r2SCAN+U predicts that Li<sub>4</sub>MnSbO<sub>6</sub> (C2, monoclinic) has an absolute value of the spin moment μ<sub>S</sub> at the Mn site (SOC included) of 3.34 μB. r2SCAN+U gives KPuO(PO<sub>4</sub>) (C2/c, monoclinic) an absolute value of the spin moment μ<sub>S</sub> at the Pu site (SOC included) of 3.30 μB and a total spin magnetization with SOC of 3.85 μB per formula unit. r2SCAN+rVV10 gives Ag2PbF6 (P-1) an absolute value of the spin moment μ<sub>S</sub> at the Ag site (SOC included) of 0.42 μB. DFT-r2SCAN predicts that Mg<sub>2</sub>InUS<sub>6</sub> (R3, rhombohedral) has an absolute value of the spin moment μ<sub>S</sub> at the U site (SOC included) of 1.11 μB and a total spin magnetization with SOC of 0.94 μB per formula unit.